SCAN gives Ta2Nb2C2TeS [Pmm2] (+2% uniaxial strain along [010]) a density of states within about 0.2 eV of the Fermi energy of 0.277 states/eV per atom.

PBE gives Ni2GeSi [Pmc21] (+3% uniaxial strain along [100]) a density of states within about 0.2 eV of the Fermi energy of 0.257 states/eV per atom.

PW91 predicts that NiSb (nickel antimonide) [F-43m] has a density of states within about 0.2 eV of the Fermi energy of 0.851 states/eV per atom, a Fermi-surface average of v_F of 6.650 10⁵ m/s and an energy relative to the P63/mmc phase of 427.4 meV per atom.

PBE predicts that Au2InSnSb2 [R3m] (under uniaxial strain of +0.75% in the [0001] direction) has a density of states within about 0.2 eV of the Fermi energy of 0.448 states/eV per atom, an E_strain of 0.116 meV per atom and a σ (uniaxial, tension positive) of 0.063 GPa.

rVV10 gives AlInAs2 [P-3m1] (at 3 GPa) a density of states within about 0.2 eV of the Fermi energy of 0.454 states/eV per atom.

RPBE predicts that FePdAs [P-62m] has a density of states within about 0.2 eV of the Fermi energy of 1.035 states/eV per atom, an electron spin polarization in an energy window around E_F of -52.21 % and a maximum local spin moment of 2.741 μ_B.

PBEsol gives MoN (molybdenum mononitride) [P6_3/mmc] (under uniaxial strain of +0.8% in the [0001] direction) a density of states within about 0.2 eV of the Fermi energy of 0.380 states/eV per atom, an E_strain of 1.323 meV per atom and a σ (uniaxial, tension positive) of 5.663 GPa.

LDA gives LaCo2Si [R-3m] a density of states within about 0.2 eV of the Fermi energy of 0.843 states/eV per atom and a Fermi-surface average of v_F of 2.602 10⁵ m/s.